First-principles data

Sr2MnSi2O7 [P-421m], neutral O vacancy (site 1 of 3), 48-atom cell by PBEsol+DMFT -> largest lasting moment of a d shell in the paramagnet 4.840 μB, largest instantaneous moment of a d shell 4.856 μB
Ga2Zn2YSr [P-3m1, #164] by r²SCAN -> density of states within about 0.4 eV of the Fermi level 0.344 states/eV per atom
Cu3Pt4W [C2/m, #12] by GGA-PBEsol (remark: doubtful: it relaxed to a cell whose proportions differ from the given one's by over 8%) -> density of states within about 0.4 eV of the Fermi level 0.580 states/eV per atom
Zr6MgN [P-1, #2] by SOGGA -> density of states within about 0.4 eV of the Fermi level 0.988 states/eV per atom